First-principles data

Within r2SCAN+rVV10, CHF₃ on Si(111) terminated by one CH₃ group per surface Si atom (molecular adsorption, coverage 0.87 nm⁻²) is found to have a shortest nonbonded distance from adsorbate F to surface H of 2.72 Å, a largest change in C-F bond length on adsorption of 0.003 Å and a largest change in C-H bond length on adsorption of 0.000 Å.